hafnium trisulfide (HfS$_3$) [No. 11], Bi$_\text{S}$ defect (site 3 of 3), site fraction 1/24
functional: PBEsol
remark: doubtful: the moment doesn't fit the electron count, so bands are partly filled on this k-mesh
total magnetic moment per cell: 0.556 μB
highest spin moment of any atom: 0.216 μB

copper(I) nitride (Cu$_3$N) [No. 221], Sn$_\text{Cu}$ defect, site fraction 1/24
functional: r2SCAN
remark: doubtful
substitution energy E$_{sub}$: 1.10 eV

Mg3N2 [Ia-3], Mo substituting for Mg, 1 in 24
functional: PBEsol
total magnetic moment per cell: 3.926 μB
highest spin moment of any atom: 1.485 μB

Zr6N5 [C2/m]
functional: PBEsol
compression modulus: 229 GPa